{"formula": "CuPtO2", "sg": "Pmna", "xc": "r2SCAN meta-GGA", "net magnetic moment μ [Bohr magnetons per atom]": 0.0}